Computed values

When Te5Se3O18 (R3) is calculated with rVV10, the formation energy is -0.91 eV/atom.
We ran HSE06 on ordered MgGe₀.₅Si₀.₅As₂ (I-4, No. 82) and found that its theoretical band gap Eg is 1.86 eV.